First-principles data

Formula & Space group & System & Method & Substitution energy E$_{sub}$ [eV] \\
\hline
ordered Hf$_{0.5}$Zr$_{1.5}$CN & Pmm2 & Mo dopant on a Zr site (site 3 of 3), site fraction 1/12 & MACE-MPA-0 (machine-learned potential) & 2.04 \\